Simulation summary

SnGe2Si3N8 (Pm); PET-OMat-S (machine-learned potential); min. optical phonon freq. at Γ (imag. as negative): 90.31 cm⁻¹
ordered Mg0.25Zn0.75O (C2/m); SevenNet-l3i5 (machine-learned potential); min. optical phonon freq. at Γ (imag. as negative): 119.9 cm⁻¹
ordered KCl0.5Br0.5 (R-3m); PET-OMat-S+D3(BJ) (machine-learned potential); min. optical phonon freq. at Γ (imag. as negative): 88.43 cm⁻¹
marcasite FeS2 (Pnnm), +3% biaxial strain in the (001) plane; PBE; min. optical phonon freq. at Γ (imag. as negative): 192.6 cm⁻¹